First-principles data

harmonic transition-state theory on RPBE//rev-vdW-DF2 gives BH3* → BH2* + H*, Ru(0001), 3.1 Me-amd nm⁻² precoverage (1.59 nm² cell, Me-amd: N,N'-dimethylacetamidinate) a log10 k_fwd (s⁻¹) at 200 °C of 11.7, a log10 k_fwd (s⁻¹) at 300 °C of 12.0, a log10 k_fwd (s⁻¹) at 400 °C of 12.2 and a log10 of the reverse rate coefficient in s⁻¹ per surface site at 300 °C, for unit coverages of the reacting species of 11.2.
harmonic transition-state theory on r²SCAN+rVV10//rev-vdW-DF2 predicts that Rh(acac)3(ads) → Rh(acac)2(ads) + acac(ads) on CO-precovered Rh(111) (5.7 CO/nm²) (1.57 nm² cell, acac: acetylacetonate) (remark: the same calculation in rev-vdW-DF2 missed its lab check on clean surfaces' barriers; the saddle has no imaginary mode on a rigid slab; DFT didn't follow the whole path; the slab's lower magnetic state isn't used; may be too fast, as any rise to the separated fragments isn't counted) has a log10 k_fwd (s⁻¹) at 200 °C of -2.4, a log10 k_fwd (s⁻¹) at 300 °C of 0.3 and a log10 k_fwd (s⁻¹) at 400 °C of 2.3.
harmonic transition-state theory on rev-vdW-DF2 predicts that the reaction Ni(dmap)2* → Ni(CH3N(CH3)CH2C(CH3)O)(dmap)* + H* on Ni/Si-terminated NiSi(111) precovered with 3.9 CH3 per nm² (1.54 nm² cell, dmap: 1-dimethylamino-2-propoxide) (remark: this method missed its lab check on clean surfaces' barriers; a bond is so stretched that an adsorbate may be little more than its pieces; the barrier may be far too high, as the path may not begin at the reactant's lowest pose; the layer rearranges into a higher form than its reference, and a lower one may exist; may be too fast, as any rise to the separated fragments isn't counted) has a log10 k_fwd (s⁻¹) at 200 °C of -18.6, a log10 k_fwd (s⁻¹) at 300 °C of -12.7 and a log10 k_fwd (s⁻¹) at 400 °C of -8.6.
harmonic transition-state theory on rev-vdW-DF2 gives the reaction Mo(C6H6)2* + O* → Mo(C6H6)* + cyclo[CH(O)CHCHCHCHCH]* on Mo(111) (remark: this method missed its lab check on barriers; the path may rise further; only an estimate, as no saddle converged) a log10 k_fwd (s⁻¹ per site, unit coverages) at 200 °C of 3.9, a log10 k_fwd (s⁻¹ per site, unit coverages) at 300 °C of 5.3, a log10 k_fwd (s⁻¹ per site, unit coverages) at 400 °C of 6.3 and a log10 of the reverse rate coefficient in s⁻¹ per surface site at 300 °C, for unit coverages of the reacting species of -20.3.
harmonic transition-state theory on rev-vdW-DF2 predicts that adsorbed NH + adsorbed O → adsorbed OH + adsorbed N over Ir(100) (remark: this method missed its lab check on barriers) has a log10 k_fwd (s⁻¹ per site, unit coverages) at 200 °C of 8.6, a log10 k_fwd (s⁻¹ per site, unit coverages) at 300 °C of 9.3, a log10 k_fwd (s⁻¹ per site, unit coverages) at 400 °C of 9.8 and a log10 of the reverse rate coefficient in s⁻¹ per surface site at 300 °C, for unit coverages of the reacting species of 11.0.
harmonic transition-state theory on RPBE//rev-vdW-DF2 predicts that the reaction Hf(NH2)CpCl2* → Hf(NH2)CpCl* + Cl* on Hf/N-terminated HfN(100) has a log10 k_fwd (s⁻¹) at 200 °C of 9.8, a log10 k_fwd (s⁻¹) at 300 °C of 10.3 and a log10 k_fwd (s⁻¹) at 400 °C of 10.7.
harmonic transition-state theory on RPBE//rev-vdW-DF2 predicts that the reaction Si3H8* → SiH3SiH2SiH2* + H* on Si-terminated NiSi2(111) precovered with 5.2 CH2CHCH2 per nm² (in-plane cell area 1.15 nm²) (remark: the surface itself rearranges; the layer has a lower arrangement that the search missed; the search may have missed a lower arrangement of the layer; the barrier may be too low, as DFT didn't follow the whole path; the reactant is unbound in this method, so this means little) has a log10 k_fwd (s⁻¹) at 200 °C of -20.4, a log10 k_fwd (s⁻¹) at 300 °C of -14.8 and a log10 k_fwd (s⁻¹) at 400 °C of -10.8.
harmonic transition-state theory on RPBE//rev-vdW-DF2 gives dissociation of adsorbed WO2Cl2 into WO2Cl* and Cl* on Si-terminated WSi2(112) (tetragonal phase) bearing 4.8 CH3 per nm² (in-plane cell area 1.24 nm²) (remark: the surface itself rearranges; the layer rearranges into a higher form than its reference, and a lower one may exist; the barrier may be far too high, as the path may not begin at the reactant's lowest pose; the saddle has no imaginary mode on a rigid slab; may be too fast, as any rise to the separated fragments isn't counted; the reactant is unbound in this method, so this means little) a log10 k_fwd (s⁻¹) at 200 °C of 4.2, a log10 k_fwd (s⁻¹) at 300 °C of 5.8 and a log10 k_fwd (s⁻¹) at 400 °C of 6.8.
harmonic transition-state theory on RPBE//rev-vdW-DF2 predicts that CH3CCHCCH3* → CH3CCHCCH2* + H* on Al/Cu-terminated θ-CuAl2(101) (remark: the surface itself rearranges) has a log10 k_fwd (s⁻¹) at 200 °C of 2.5, a log10 k_fwd (s⁻¹) at 300 °C of 4.3 and a log10 k_fwd (s⁻¹) at 400 °C of 5.6.
harmonic transition-state theory on optB88-vdW//rev-vdW-DF2 predicts that the reaction AlH2(EtCp)* → AlH(EtCp)* + H* on Al-terminated NiAl(100) (remark: the same calculation in rev-vdW-DF2 missed its lab check on barriers; an adsorbate's ring lies on the surface, and has nearly left its metal) has a log10 k_fwd (s⁻¹) at 200 °C of 6.7, a log10 k_fwd (s⁻¹) at 300 °C of 7.9, a log10 k_fwd (s⁻¹) at 400 °C of 8.8 and a log10 of the reverse rate coefficient in s⁻¹ per surface site at 300 °C, for unit coverages of the reacting species of 6.2.
harmonic transition-state theory on r²SCAN+rVV10//rev-vdW-DF2 gives the reaction Ti(CH3CH(CH2)O)(CH3CH(CH3)O)* → Ti(CH3CH(CH3)O)* + CH3CH(CH2)O* on Si/Ti-terminated Ti5Si3(0001) (remark: the same calculation in rev-vdW-DF2 missed its lab check on barriers; run without spin, with rev-vdW-DF2's change with spin added; the program warned about an electronic state) a log10 k_fwd (s⁻¹) at 200 °C of -5.3, a log10 k_fwd (s⁻¹) at 300 °C of -2.0, a log10 k_fwd (s⁻¹) at 400 °C of 0.3 and a log10 of the reverse rate coefficient in s⁻¹ per surface site at 300 °C, for unit coverages of the reacting species of 2.4.
harmonic transition-state theory on RPBE//rev-vdW-DF2 predicts that the step TaBr* → Ta* + Br* on the Al-terminated Al3Ta(110) surface with an Al precoverage of 6.5 nm⁻² (in-plane cell area 1.4 nm²) (remark: the barrier may be too high, as the path starts above the reactants' lowest state; the surface itself rearranges) has a log10 k_fwd (s⁻¹) at 200 °C of 0.8, a log10 k_fwd (s⁻¹) at 300 °C of 2.8 and a log10 k_fwd (s⁻¹) at 400 °C of 4.2.
harmonic transition-state theory on RPBE//rev-vdW-DF2 gives the reaction TiF3* → TiF2* + F* on Si/Ti-terminated C54-TiSi2(131) (axes a < b < c) a log10 k_fwd (s⁻¹) at 200 °C of 1.6, a log10 k_fwd (s⁻¹) at 300 °C of 3.6, a log10 k_fwd (s⁻¹) at 400 °C of 4.9 and a log10 of the reverse rate coefficient in s⁻¹ per surface site at 300 °C, for unit coverages of the reacting species of 3.9.
harmonic transition-state theory on r²SCAN+rVV10//rev-vdW-DF2 gives the surface reaction SiHF2* → SiF2* + H* over ZrSi2(021), Si-terminated, axes c < a < b (remark: the same calculation in rev-vdW-DF2 missed its lab check on barriers) a log10 k_fwd (s⁻¹) at 200 °C of 7.0, a log10 k_fwd (s⁻¹) at 300 °C of 8.0, a log10 k_fwd (s⁻¹) at 400 °C of 8.8 and a log10 of the reverse rate coefficient in s⁻¹ per surface site at 300 °C, for unit coverages of the reacting species of 3.5.
harmonic transition-state theory on optB88-vdW//rev-vdW-DF2 predicts that the reaction SiH3Cl* → SiH3* + Cl* on Co/Si-terminated CoSi(100) precovered with 3.4 CO per nm² (1.17 nm² cell) (remark: the same calculation in rev-vdW-DF2 missed its lab check on clean surfaces' barriers; it may split as it lands; the barrier may be too high, as the path starts above the reactants' lowest state) has a log10 k_fwd (s⁻¹) at 200 °C of 7.0, a log10 k_fwd (s⁻¹) at 300 °C of 8.0 and a log10 k_fwd (s⁻¹) at 400 °C of 8.7.
harmonic transition-state theory on optB88-vdW//rev-vdW-DF2 predicts that HfF4* → HfF3* + F* on Si-terminated HfSi(210) (b < c < a) (remark: the same calculation in rev-vdW-DF2 missed its lab check on barriers) has a log10 k_fwd (s⁻¹) at 200 °C of 4.7, a log10 k_fwd (s⁻¹) at 300 °C of 6.3, a log10 k_fwd (s⁻¹) at 400 °C of 7.3, a log10 of the reverse rate coefficient in s⁻¹ per surface site at 300 °C, for unit coverages of the reacting species of 9.1 and a log10 of the reactive sticking probability at 300 °C of 0.0.
harmonic transition-state theory on rev-vdW-DF2 gives the reaction Al(CH3CH(CH2)CH3)2(Cp)* → Al(CH3CH(CH2)CH3)2* + (Cp)* on Al-terminated RuAl(100) (remark: this method missed its lab check on barriers; an adsorbate's ring lies on the surface, and has nearly left its metal; no saddle, and the path may rise further) a log10 k_fwd (s⁻¹) at 200 °C of 11.3, a log10 k_fwd (s⁻¹) at 300 °C of 11.5 and a log10 k_fwd (s⁻¹) at 400 °C of 11.6.
harmonic transition-state theory on RPBE//rev-vdW-DF2 gives CHC(a) → C2(a) + H(a) on the Al-terminated (10-11) face of Ni2Al3 a log10 k_fwd (s⁻¹) at 200 °C of 2.2, a log10 k_fwd (s⁻¹) at 300 °C of 4.2, a log10 k_fwd (s⁻¹) at 400 °C of 5.5 and a log10 of the reverse rate coefficient in s⁻¹ per surface site at 300 °C, for unit coverages of the reacting species of 6.7.
harmonic transition-state theory on RPBE//rev-vdW-DF2 predicts that the reaction Si3H8* + F* → SiH3SiH2SiH2* + HF* on Ru/Si-terminated CsCl-type RuSi(110) precovered with 12.3 F per nm² (in-plane cell area 0.97 nm²) (remark: the surface itself rearranges; the layer rearranges into a lower form than its reference; an adsorbed state may be short-lived; it may split as it lands; the layer has a lower arrangement that the search missed; the barrier may be too high, as the path starts above the reactants' lowest state; may include a further rebuilding of the surface) has a log10 k_fwd (s⁻¹ per site, unit coverages) at 200 °C of -16.8, a log10 k_fwd (s⁻¹ per site, unit coverages) at 300 °C of -11.9 and a log10 k_fwd (s⁻¹ per site, unit coverages) at 400 °C of -8.4.
harmonic transition-state theory on RPBE//rev-vdW-DF2 predicts that the reaction Al(C2H5)Cl* → Al(C2H5)* + Cl* on Al-terminated D023-ZrAl3(110) has a log10 k_fwd (s⁻¹) at 200 °C of 11.7, a log10 k_fwd (s⁻¹) at 300 °C of 11.8, a log10 k_fwd (s⁻¹) at 400 °C of 12.0 and a log10 of the reverse rate coefficient in s⁻¹ per surface site at 300 °C, for unit coverages of the reacting species of 10.8.
harmonic transition-state theory on optB88-vdW//rev-vdW-DF2 gives the reaction CHCCHCHCHC* → CCHCHCHC* + CH* on Pt(111) (remark: the same calculation in rev-vdW-DF2 missed its lab check on barriers) a log10 k_fwd (s⁻¹) at 200 °C of 1.0, a log10 k_fwd (s⁻¹) at 300 °C of 3.2, a log10 k_fwd (s⁻¹) at 400 °C of 4.7 and a log10 of the reverse rate coefficient in s⁻¹ per surface site at 300 °C, for unit coverages of the reacting species of -1.3.
harmonic transition-state theory on optB88-vdW//rev-vdW-DF2 predicts that the reaction TiI4* → TiI3* + I* on Al-terminated γ-TiAl(110) precovered with 17.5 Al per nm² (1.37 nm² cell) (remark: the same calculation in rev-vdW-DF2 missed its lab check on clean surfaces' barriers; an adsorbed state may be short-lived; it may split as it lands; may be too fast, as any rise to the separated fragments isn't counted; DFT didn't follow the whole path) has a log10 k_fwd (s⁻¹) at 200 °C of 12.0, a log10 k_fwd (s⁻¹) at 300 °C of 12.1 and a log10 k_fwd (s⁻¹) at 400 °C of 12.1.
harmonic transition-state theory on RPBE//rev-vdW-DF2 gives the reaction MoOCl* → MoCl* + O* on Mo/Si-terminated tetragonal MoSi2(110) (remark: the saddle has no imaginary mode on a rigid slab) a log10 k_fwd (s⁻¹) at 200 °C of -2.3, a log10 k_fwd (s⁻¹) at 300 °C of 0.4, a log10 k_fwd (s⁻¹) at 400 °C of 2.2 and a log10 of the reverse rate coefficient in s⁻¹ per surface site at 300 °C, for unit coverages of the reacting species of 5.0.
harmonic transition-state theory on rev-vdW-DF2 gives the reaction Sc(MeCp)3* → Sc(MeCp)2* + (MeCp)* on Al/Sc-terminated Al3Sc(111) precovered with 15.3 Al per nm² (in-plane cell area 2.03 nm²) (remark: this method missed its lab check on clean surfaces' barriers; the surface itself rearranges; the barrier may be too high, as the path starts above the reactants' lowest state; only an estimate, as no saddle converged; may be too fast, as any rise to the separated fragments isn't counted) a log10 k_fwd (s⁻¹) at 200 °C of 1.0, a log10 k_fwd (s⁻¹) at 300 °C of 3.1 and a log10 k_fwd (s⁻¹) at 400 °C of 4.6.